DFT results

We ran r2SCAN meta-GGA on Y3CoAl3Sn2 in P-62m and found that its formation energy is -0.66 eV/atom.

We ran r²SCAN+rVV10 on the point defect P_Ge (site 7 of 9) in ordered Sn0.25Ge0.5625Si0.1875 in P1 (1 out of 18) (remark: doubtful) and found that its substitution energy is 0.25 eV.

When Ti3Nb2Ru5 in P2/m is calculated with DFT (PBEsol), the bulk modulus is 243 GPa.

We ran r2SCAN meta-GGA on the (100) face of Ru2CuAl3 in P4/nmm (4.2 Å thick film) and found that its calculated band gap is 0.00 eV.